DFT results

Pd5LaCaP2 (P4/mmm, #123), lanthanum-site zirconium (Zr_{La}), substitution level 1/4 / PBEsol / energy of substitution: 1.62 eV
GaCu2RuSc4 (R-3m, #166) / BEEF-vdW / density of states within about 0.4 eV of the Fermi energy: 0.639 states/eV per atom
FeCo3Ni8 (P-31m) / r2SCAN / cell length a: 4.274 Å / cell parameter along the c axis: 8.080 Å / theoretical density: 9.124 g/cm^3 / avg. NN distance rNN: 2.462 Å / avg. distance from Co to its 12 NNs: 2.469 Å
Sr3SiO (Pnma), (001) surface, 14.1 Å film / r2SCAN / VBM depth below vacuum: 1.80 eV
MoWLa2C3 (010) (Cm, #8), 3.4-Å-thick slab / HSE06 / work function Φ: 2.01 eV
Sc4CSe2S (I-4m2, #119) / PET-OMat-S (machine-learned potential) / mean atomic volume: 18.2 A^3/atom
CrN (I4/m, #87), chromium-site cobalt (Co_{Cr}), substitution level 1/12 / HSE12 (remark: doubtful: the cells may differ in a second way, such as a distortion that only some of them made, so their differences needn't come from the stated change) / density of states within about 0.4 eV of the Fermi energy: 0.197 states/eV per atom
InTa3 (110) (P4/mmm, #123), 9.6-Å-thick slab / BLYP / work function Φ: 4.05 eV